{"formula": "Ia-3 In2O3 with 9.5×10²⁰ Te atoms/cm³ occupying 3.12% of the In positions", "case": "periodic array of neutral dopants, site beside 6 O, at the undoped r2SCAN lattice, site symmetry 3, no spin-orbit coupling", "xc": "r²SCAN", "remark": "not checked against measurements; another form is close in energy, and other methods may prefer it; one dopant per cell can't show mixed charge states", "free-electron-to-donor ratio n/N_D": 1}
{"formula": "MgZnO2 (Pmc21) with W on 3.12% of the Mg sites (6.6×10²⁰ cm⁻³)", "case": "ordered alloy, periodic array of neutral dopants, at the undoped r2SCAN lattice, site symmetry m, no spin-orbit coupling", "xc": "r²SCAN", "remark": "not checked against measurements; another form is close in energy, and other methods may prefer it; one dopant per cell can't show mixed charge states", "free-electron-to-donor ratio n/N_D": 1}
{"formula": "heavily selenium-doped In2O3 (Ia-3) with 6.25% indium-site substitution (1.9×10²¹ cm⁻³)", "case": "periodic array of neutral dopants, site beside 6 O, at the undoped r2SCAN lattice, site symmetry 1, no spin-orbit coupling", "xc": "TASK on r2SCAN geometries", "remark": "not checked against measurements; another form is close in energy, and other methods may prefer it; one dopant per cell can't show mixed charge states", "free-electron-to-donor ratio n/N_D": 1}
{"formula": "heavily doped InGaZnO4 (R3m) in which 1.4×10²¹ vanadium atoms per cm³ replace 11.1% of the zinc atoms", "case": "crystal with Ga and Zn in separate layers, periodic array of neutral dopants, at the undoped r2SCAN lattice, no spin-orbit coupling", "xc": "HSE06 on r2SCAN geometries", "remark": "not checked against measurements; one dopant per cell can't show mixed charge states", "free-electron-to-donor ratio n/N_D": 1}
{"formula": "MgZnO2, Pmc2₁ phase, with 6.25% of Mg replaced by Ta (1.3 × 10^21 cm^-3)", "case": "ordered alloy, periodic array of neutral dopants, at the undoped r2SCAN lattice, site symmetry 1, no spin-orbit coupling", "xc": "LAK on r2SCAN geometries", "remark": "not checked against measurements; another form is close in energy, and other methods may prefer it; one dopant per cell can't show mixed charge states", "free-electron-to-donor ratio n/N_D": 1}
{"formula": "ZnTe (F-43m) with Cl on 6.25% of the Te sites (1.1×10²¹ cm⁻³)", "case": "periodic array of neutral dopants, at the undoped r2SCAN+rVV10 lattice, no spin-orbit coupling", "xc": "TASK on r2SCAN geometries", "remark": "not checked against measurements", "free-electron-to-donor ratio n/N_D": 1}
{"formula": "MgZnO2, Pmc2₁ phase, with 3.12% of O replaced by F (1.3 × 10^21 cm^-3)", "case": "ordered alloy, periodic array of neutral dopants, site beside 2 Mg and 2 Zn, at the undoped r2SCAN lattice, site symmetry m, no spin-orbit coupling", "xc": "HSE06 on r2SCAN geometries", "remark": "not checked against measurements; another form is close in energy, and other methods may prefer it", "free-electron-to-donor ratio n/N_D": 1}
{"formula": "heavily tin-doped InN (P63mc, 6.25% of the indium replaced, 2.0×10²¹ dopant atoms/cm³)", "case": "periodic array of neutral dopants, at the undoped r2SCAN lattice, no spin-orbit coupling", "xc": "r²SCAN", "remark": "not checked against measurements", "free-electron-to-donor ratio n/N_D": 1}